Simulation summary

Ba2MgZn3 [Cmcm]
functional: r2SCAN
K_0: 22 GPa

La2AgGa4Al3 [P-4m2]
functional: r2SCAN
K_0: 78 GPa

monoclinic Ba2In2O5 (barium indate) [C2/m]
functional: r2SCAN
K_0: 81 GPa

Mn2RuIr [P4/mmm]
functional: r2SCAN
K_0: 208 GPa

Sr2Ir3CuGa4 [P-4m2]
functional: r2SCAN
K_0: 111 GPa

hexagonal Zr3Mn3Ge2Si [P-62m]
functional: r2SCAN
K_0: 124 GPa

LaMg2Rh2 [P4/mbm]
functional: r2SCAN
K_0: 90 GPa

orthorhombic La3Rh2Cu2Ge2Si2 [Immm]
functional: r2SCAN
K_0: 109 GPa

trigonal La6Co2Ni [P-31m]
functional: r2SCAN+rVV10
K_0: 21 GPa

tetragonal Sr2ScPt4Al3 [P-4m2]
functional: r2SCAN
K_0: 97 GPa

GdPtSn [P-62m]
functional: r2SCAN
K_0: 116 GPa

cubic perovskite BaPaO3
functional: r2SCAN
K_0: 125 GPa